Calculated properties

isolated He⁰–Pb⁰ atom pair, lowest-energy state found, ratio of the interatomic potential to the unscreened nuclear repulsion by scalar-relativistic r2SCAN (remark: not checked against measurements) → screening function (0.1 Å apart) 0.421, screening function (0.125 Å apart) 0.358, screening function (0.15 Å apart) 0.305, screening function (0.2 Å apart) 0.227, screening function (0.25 Å apart) 0.176, screening function (0.3 Å apart) 0.140
isolated Fe⁰–Os⁰ atom pair, lowest-energy state found, ratio of the interatomic potential to the unscreened nuclear repulsion by scalar-relativistic r2SCAN (remark: not checked against measurements) → screening function (0.3 Å apart) 0.114, screening function (0.35 Å apart) 0.0878, screening function (0.4 Å apart) 0.0678, screening function (0.45 Å apart) 0.0532, screening function (0.5 Å apart) 0.0424, screening function (0.6 Å apart) 0.0274